Computed values

Task: estimate the DFT-HSE06 result for MgInTeI (R3m).
Answer: calculated energy band gap 1.96 eV

Task: estimate the DFT-r2SCAN result for LaSc2O4 (Cmcm).
Answer: phonon-limited resistivity at 300 K along the most conductive direction (r2SCAN) 26.39 micro-ohm cm, ρ_max/ρ_min over crystal directions in r2SCAN 5.77, phonon contribution to the resistivity at 77 K (Ziman formula, r2SCAN meta-GGA) 4.75 micro-ohm cm, temperature coefficient of the phonon-limited resistivity at 300 K in r2SCAN 0.430 % per K, τ_Drude (300 K, r2SCAN) 10.6 fs and r2SCAN plasma frequency 2.86 eV